C₈H₂₀Br₄N₂Pb (space group P2₁/c, monoclinic) by r2SCAN+rVV10 → electron band mass 0.51 m_e
MgBeS2 (space group Cm) by DFT (r2SCAN) → electron band mass 0.48 m_e
BaPd4Bi12 (space group Im-3) by r2SCAN+rVV10 → mean Ba Bader volume 28.6 Å3, mean Pd Bader volume 21.3 Å3, mean Bi Bader volume 31.2 Å3
Tl₄S₃ (space group P2₁/c, monoclinic) by r2SCAN+rVV10 shifted to the HSE06 gap → static refractive index n(0) 3.18, ε_inf 10.1, optical constant n at 589 nm 3.77, long-wavelength birefringence 0.194, 589 nm birefringence 0.333, direct optical absorption onset E_onset at 1 μm⁻¹ 1.42 eV
AlP₂O₆F (space group C2/c, monoclinic) by DFT (r2SCAN) → density ρ 2.74 g/cm³
Mg₃PdPt₂In₃ (space group P6̄2m, hexagonal) by DFT (r2SCAN) → spectral width of the indefinite-permittivity range 0.00 eV, mean interband ε″ (800–2500 nm) 44
K₅Cr₂S₆ (space group Cc, monoclinic) by r2SCAN+rVV10 → calculated direct band gap 0.50 eV
YScZn₂Sn₂ (space group P6₃/mmc, hexagonal) by DFT (r2SCAN) → volume 21.8 Å^3/atom
YIrBi (space group F4̄3m, cubic), 193Ir Mössbauer spectrum by r2SCAN+rVV10 → Ir isomer shift relative to Ir metal 0.22 mm/s, QS(Ir) 0.00 mm/s
Mn₃P₂ (manganese(II) phosphide) (space group P4̄m2, tetragonal) by DFT (r2SCAN) → net magnetization 0.00 μB/atom
Ca₄Pt₂Cu (space group R3̄m, rhombohedral) by DFT (r2SCAN) → mean Ca Bader volume 14.9 Å3, mean Pt Bader volume 42.5 Å3, mean Cu Bader volume 23.7 Å3
C₄H₁₆I₄N₂O₂Sn (space group P2₁/c, monoclinic) by r2SCAN+rVV10 → in-plane electron mass 0.20 m_e, electron effective mass m_n* (density of states) 1.3 m_e, conduction band effective density of states N_c at room temperature 3.7e+19 cm⁻³, ΔE to next CB 0.00 eV, hole effective mass m_h* 0.23 m_e, hole effective mass parallel to the layers 0.17 m_e
tetragonal barium carbide by DFT (r2SCAN) → calculated direct band gap 2.62 eV
MnP-type iron monophosphide by DFT (r2SCAN) → main component V_zz of the EFG tensor at Fe 3.80 ×10²¹ V/m², EFG asymmetry (Fe) 0.76, main component V_zz of the EFG tensor at P -4.97 ×10²¹ V/m², EFG asymmetry (P) 0.22
Ba₂CuF₆ (space group Cmce, orthorhombic) by DFT (r2SCAN) → magnetization 0.085 T
L10 CoNi by DFT (r2SCAN) → elastic tensor component C11 465 GPa, elastic tensor component C12 58.0 GPa, elastic tensor component C13 156 GPa, elastic tensor component C33 348 GPa, elastic tensor component C44 146 GPa, elastic tensor component C66 17.7 GPa
V₂MoZn (space group P4/mmm, tetragonal) by DFT (r2SCAN) → net magnetization 0.00 μB/atom
KAgNpS₃ (space group Cmcm, orthorhombic) by hybrid DFT (HSE06) → calculated E_gap 1.99 eV
CaMg2TeO6 (space group R3) by DFT (r2SCAN) → G 71.5 GPa, E-modulus 182 GPa, Poisson ratio (ν) 0.27, density ρ 4.45 g/cm³, B 134 GPa, universal anisotropy index A^U 0.28
PbCl2-type BaBrCl (space group Pnma) by r2SCAN+rVV10 → G 7.2 GPa, E-modulus 19.5 GPa, Poisson ratio (ν) 0.35, density ρ 4.33 g/cm³, B 21.6 GPa, universal anisotropy index A^U 3.3; vs experimental value: BaBrCl (Pnma): density = 4.5 g/cm³ (Eu-doped)
KHfO(AsO₄) (space group C2/c, monoclinic) by DFT (r2SCAN) → mean K Bader volume 17.8 Å3, mean Hf Bader volume 10.2 Å3, mean As Bader volume 7.7 Å3, mean O Bader volume 15.8 Å3
Ac₄Co₃FeO₁₂ (space group P1̄, triclinic) by r2SCAN+U → volume 12.1 Å^3/atom
MnRuGe4 (space group I4/mcm) by DFT (r2SCAN) → net magnetization 0.00 μB/atom
CaLa₅Sb₆ (space group C2/m, monoclinic) by r2SCAN+rVV10 → plasma frequency 2.33 eV, root mean square (RMS) electron velocity on the Fermi surface 4.21 ×10⁵ m/s, product of electrical resistivity ρ and carrier mean free path λ 42.1 ×10⁻¹⁶ Ω m², ħω_p,min 2.31 eV, maximum plasma frequency 2.35 eV, resistivity–mean free path product along the best axis 41.2 ×10⁻¹⁶ Ω m²
FeNi₁₂Sn₃ (space group P4/mmm, tetragonal) by DFT (r2SCAN) → magnetization 0.37 T, degree of spin polarisation at the Fermi energy -33 %
La5Ge2Te2 (space group Cmce) by r2SCAN+rVV10 → electronic DOS at the Fermi energy 0.82 per eV per atom
Ba₅Sb₂OS (space group P4/mmm, tetragonal) by r2SCAN+rVV10 → incompressibility 39 GPa
IrPt3 (space group R-3m) by DFT (r2SCAN) → imaginary part of the interband dielectric function at 0.5 eV 234, imaginary part of the interband dielectric function at 0.75 eV 103, imaginary part of the interband dielectric function at 1 eV 58, imaginary part of the interband dielectric function at 1.25 eV 40, imaginary part of the interband dielectric function at 1.5 eV 30, imaginary part of the interband dielectric function at 2 eV 24
Bi2CdNpO8 (space group Cmmm) by DFT (r2SCAN) → 6s orbital population per Bi atom (occupied states) 1.5, band center ε_6s − E_F of occupied Bi states -9.00 eV, 6p orbital population per Bi atom (occupied states) 1.1, band center ε_6p − E_F of occupied Bi states -4.87 eV, 4d orbital population per Cd atom (occupied states) 9.9, band center ε_4d − E_F of occupied Cd states -7.31 eV
Pd12Au6Sb (space group R-3), 121Sb Mössbauer spectrum by DFT (r2SCAN) → isomeric shift of Sb referred to InSb 1.87 mm/s, quadrupolar coupling constant at the Sb nucleus -0.39 mm/s, main component V_zz of the EFG tensor at Sb 0.88 ×10²¹ V/m², EFG asymmetry (Sb) 0.00
Ni₇SnSb₂ (space group I4/mmm, tetragonal) by DFT (r2SCAN) → σ_abs/V for a small spherical nanoparticle in water at λ = 400–700 nm 22 μm²/μm³, σ_abs/V for a small spherical nanoparticle in water at λ = 700–1350 nm 4.0 μm²/μm³
LaMg₉Ga₃ (space group C2/m, monoclinic) by DFT (r2SCAN) → imaginary part of the interband dielectric function at 3 eV 9.7, imaginary part of the interband dielectric function at 5 eV 2.6